DFT results

r²SCAN on r²SCAN+rVV10 geometries gives a surface N atom (bonded to H and 2 Si; 0.3 Å below the adsorbate-free surface's top heavy atom) beside reacted SiH(NMe2)3 (split into C6H18N3Si (on N and Si) and H (on N)) on bare β-Si3N4(0001) (coverage 0.67 per nm²) (remark: the surface is metastable, as it has a lower form; other products may be lower) a Bader charge on N in the ground state of -1.96 e and a Bader charge of N with the core hole (hole charge included) of -1.54 e.
r²SCAN predicts that a defect pair of Sr substituting for Hf and N substituting for O in baddeleyite-type HfO₂ (charge -1, on the O site with 3 Hf at 2.04 to 2.14 Å, atom: N with 1 O at 1.54 Å, 3 Hf at 2.05 to 2.56 Å and 1 Sr at 2.68 Å, part of the defect) has a ground-state Bader charge of N of -0.97 e.
r²SCAN gives Pb substituting for Ga in gallium nitride (GaN) (charge +1) a mean Bader charge on 4 N atoms at 2.1 Å from the defect centre of -1.49 e, a QTAIM charge of a single N atom 3.2 Å away from the defect centre of -1.62 e, a QTAIM charge of a single Ga atom 3.2 Å away from the defect centre of 1.62 e and a mean Bader charge on 10 Ga atoms at 3.3 Å from the defect centre of 1.62 e.